DFT results

transition-state theory on HSE06-D3(BJ)//r2SCAN+rVV10 with a CCSD(T) cluster correction gives the reaction SiH2Cl2(g) → SiH2Cl* + Cl* (dissociative adsorption) at the two atoms of one dimer (bare Si and bare Si) on Si(001)-(2×1) with all other surface sites capped by Br (2.36 nm² supercell) (remark: r2SCAN+rVV10 missed its lab check on barriers) a log10 of the rate of crossing the barrier in s⁻¹ (from the gas at 1 Torr, per free site, 400 °C) of 3.8, a log10 of the rate of crossing the barrier in s⁻¹ (from the gas at 1 Torr, per free site, 600 °C) of 3.3, a log10 of the rate of crossing the barrier in s⁻¹ (from the gas at 1 Torr, per free site, 800 °C) of 3.0, a log10 of the rate of crossing the barrier in s⁻¹ (from the gas at 1 Torr, per free site, 1000 °C) of 2.8, a log10 of the rate constant of crossing the barrier in s⁻¹ (from the adsorbed state, 400 °C) of 10.5 and a log10 of the rate constant of crossing the barrier in s⁻¹ (from the adsorbed state, 600 °C) of 11.0. transition-state theory on HSE06-D3(BJ)//r2SCAN+rVV10 predicts that the reaction O-Si(SiCl3)Cl2* + H → O-Si(SiCl3)Cl* + HCl (ligand's removal by a hydrogen atom; following O-H* + Si2Cl6 → O-Si(SiCl3)Cl2* + HCl; the grafted Si is bonded to one O of the surface; SiCl3 = trichlorosilyl) on SiO2(101) surface (α-cristobalite) bearing 4.9 OH/nm² as single silanols (1.63 nm² supercell) (remark: not checked against measurements) has a log10 of the rate of crossing the barrier in s⁻¹ (from the gas at 1 Torr, per free site, 100 °C) of -3.2, a log10 of the rate of crossing the barrier in s⁻¹ (from the gas at 1 Torr, per free site, 200 °C) of -1.3, a log10 of the rate of crossing the barrier in s⁻¹ (from the gas at 1 Torr, per free site, 300 °C) of -0.1 and a log10 of the rate of crossing the barrier in s⁻¹ (from the gas at 1 Torr, per free site, 400 °C) of 0.7. transition-state theory on HSE06-D3(BJ)//r2SCAN+rVV10 with a ωB97M-V cluster correction gives the etch step (*Ge)(*Si)SiCl2 + HCl(g) → (*Si)SiCl3 + *GeH (HCl breaking the Si-Ge back bond; once the site has reacted with 1 HCl) on Si0.5Ge0.5(100)-(2×1) with one Cl per dimer atom (1.22 nm² supercell) (remark: r2SCAN+rVV10 missed its lab check on barriers; includes the strain of a crowded layer; one random arrangement of the alloy) a log10 of the rate of crossing the barrier in s⁻¹ (from the gas at 1 Torr, per free site, 25 °C) of -28.1, a log10 of the rate of crossing the barrier in s⁻¹ (from the gas at 1 Torr, per free site, 250 °C) of -15.0, a log10 of the rate of crossing the barrier in s⁻¹ (from the gas at 1 Torr, per free site, 600 °C) of -7.9, a log10 of the rate constant of crossing the barrier in s⁻¹ (from the adsorbed state, 25 °C) of -21.8 and a log10 of the rate constant of crossing the barrier in s⁻¹ (from the adsorbed state, 250 °C) of -7.8.